DFT results

bismuth aluminum oxide (BiAlO3) in R3m (external pressure of 5 GPa) was studied in GGA-PBEsol, where its relative change in volume ΔV/V0 equals -3.421 %.
Within GGA-PBEsol, Sn5C4Ge in R3m (at 15 GPa) is found to have a relative change in volume ΔV/V0 of -11.60 %.
Within GGA-PBEsol, LaMnPS in P4/nmm (at 4 GPa) is found to have a relative change in volume ΔV/V0 of -3.245 %.
Cs2 Cu1 F6 Sb1 in P4/mmm (external pressure of 2.5 GPa) was studied in GGA-PBEsol, where its relative change in volume ΔV/V0 equals -10.32 %.
Within PBE+D3(BJ), titanium tin sulfide (TiSnS4) in P-3m1 (external pressure of 1 GPa) is found to have a relative change in volume ΔV/V0 of -2.558 %.
potassium aluminum molybdenum oxide (KAlMo2O8) in P-3m1 (external pressure of 3 GPa) was studied in GGA-PBEsol, where its relative change in volume ΔV/V0 equals -6.901 %.
γ-MoC in P-6m2 (at 6 GPa) was studied in GGA-PBE, where its relative change in volume ΔV/V0 equals -1.659 %.
ordered GeS0.5Se0.5 in R-3m (external pressure of 2 GPa) was studied in GGA-PBE, where its relative change in volume ΔV/V0 equals -2.986 %.